Q: What does transition-state theory on ωB97M-V//r2SCAN+rVV10 give for BCl3 adsorbed on amorphous HfO2 with 6.7 OH per nm² (1.19 nm² cell) (remark: not checked against measurements; includes a surface proton's move; one patch of a glass that a learned potential made)?
A: The Arrhenius desorption activation energy of the intact molecule at 250 °C is 2.16 eV, the common logarithm of k_des in s⁻¹ for the molecularly adsorbed species leaving intact at 150 °C is -8.4, the common logarithm of k_des in s⁻¹ for the molecularly adsorbed species leaving intact at 250 °C is -3.5, the common logarithm of k_des in s⁻¹ for the molecularly adsorbed species leaving intact at 350 °C is -0.2 and the common logarithm of k_des in s⁻¹ for the molecularly adsorbed species leaving intact at 450 °C is 2.2.

Task: estimate the r2SCAN+rVV10 result for Ca-Ta co-doped wurtzite GaN with 4.17% Ca and 2.08% Ta on the cation sites (zero pressure, one Ga45Ca2TaN48 SQS, single-domain state) (remark: this method missed its lab check).
Answer: piezoelectric charge constant d33 3.4 pm/V, piezoelectric charge constant d31 -1.7 pm/V, piezoelectric charge constant d15 -3.5 pm/V and d33,f piezo coefficient of a clamped thin film (c-axis direction) 2.43 pm/V

Task: estimate the RPBE result for diffusion of N-site C via N vacancies in titanium nitride (TiN) (path: the lowest for long-range travel) (remark: a rival form or path lies close; not checked against measurements).
Answer: volume of migration, defined as +∂Em/∂p 4.6 Å^3, rate of change of the diffusion barrier with equibiaxial tensile strain in the (001) plane, lowest value over orientations -322 meV/%, strain derivative of the migration barrier for biaxial strain in the (001) plane (tensile positive), maximum over orientations -13 meV/%, smallest signed change in migration barrier per unit tensile strain over all orientations, uniaxial stress along [100] -131 meV/% and max. dE_m/dε over orientations (uniaxial stress ∥ [100], tensile ε > 0) 121 meV/%

Q: What does DD-RSH-CAM + a hydrogenic model with r2SCAN's band mass give for Cl substituting for O (ClO) in cubic strontium titanate (Pm-3m, cubic) (remark: this method missed its lab check)?
A: The trap level Et − Ev (0/+) is 4.27 eV and the trap depth Ec − Et (0/+) is 0.00 eV.